{"formula": "bond scission in adsorbed C2H2 to give 2 CH* on Rh(100)", "xc": "rev-vdW-DF2", "TS bond distance of the cleaving C–C bond [Å]": 1.89, "ν‡ (magnitude of the imaginary frequency, fixed slab) [cm^-1]": 399, "net Bader charge on the adsorbate in the activated complex [e]": -0.51, "ZPE(TS) − ZPE(reactant state) [eV]": -0.07}